With WC, we obtain for orthorhombic RhCdIn [Imma] (remark: doubtful: it includes the strain energy of another functional's geometry) an energy of mixing from RhIn2 and RhCd2 in the I4/mcm structure of -48.73 meV/atom.